Formula & Case & Method & Remark & Result \\
\hline
heterostructure of GaSe-type monolayer GaTe on polar monolayer α-In$_2$Se$_3$ & 1×1 on 1×1 cells, the polar layer strained to fit, as the polar layer's dipole switches from away from GaSe-type GaTe to toward it & rev-vdW-DF2 & not checked against measurements; sensitive to the choice of valence shells & ΔE 2.24 meV Å⁻² \\
monolayer H-WTe$_2$ on a monolayer of polar Ga$_2$S$_3$ isostructural with α-In$_2$Se$_3$ & 1×1 on 1×1 cells, the polar layer strained to fit, as the polar layer's dipole switches from away from H-WTe2 to toward it & HSE06-D3(BJ) on r2SCAN+rVV10 geometries & not checked against measurements & ΔE 1.99 meV Å⁻²; change in the electric potential rise from the lower to the upper vacuum region 3.289 V \\